Compound	Symmetry	Case	Functional	Remark	Result
Te	Pm-3m	-	DFT-PBE	-	near-Fermi-level density of states (DOS, window half-width ≈ 0.4 eV) 0.604 states/eV per atom
CrPtSe4	-	nanosheet	DFT (LDA)	doubtful	near-Fermi-level density of states (DOS, window half-width ≈ 0.4 eV) 0.549 states/eV per atom; spin polarisation near the Fermi level 56.03 %